| Crystal | System | Method | Result |
|---|---|---|---|
| reaction CHC* + O* → C2* + OH* on the Ir(111) surface | - | rev-vdW-DF2 | C-H distance in the transition state (breaking bond) 1.37 Å; H-O distance in the transition state (forming bond) 1.23 Å; magnitude of the transition state's imaginary frequency (rigid slab) 1286 cm-1; net Bader charge on the adsorbate in the transition state -1.07 e; zero-point correction to the forward barrier -0.13 eV |
| HCN* → CN* + H* on Ru(10-11) | - | rev-vdW-DF2 | C-H distance in the transition state (breaking bond) 1.44 Å; magnitude of the transition state's imaginary frequency (rigid slab) 725 cm-1; net Bader charge on the adsorbate in the transition state -0.84 e; zero-point correction to the forward barrier -0.13 eV |
| the reaction cyclo[CH2CH2CH2CH2CH]* → cyclo[CH2CH2CH2CHCH]* + H* on Mo(321) | - | rev-vdW-DF2 | C-H distance in the transition state (breaking bond) 1.53 Å; magnitude of the transition state's imaginary frequency (rigid slab) 809 cm-1; net Bader charge on the adsorbate in the transition state -0.60 e; zero-point correction to the forward barrier -0.12 eV |
| the reaction Rh(cod)(Cp)* + O* → Rh(cyclo[CCHCHCHCH])(cod)* + OH* on Rh(111) | cod: 1,5-cyclooctadiene | rev-vdW-DF2 | C-H distance in the transition state (breaking bond) 1.43 Å; H-O distance in the transition state (forming bond) 1.24 Å; magnitude of the transition state's imaginary frequency (rigid slab) 1466 cm-1; net Bader charge on the adsorbate in the transition state -0.57 e; zero-point correction to the forward barrier -0.14 eV |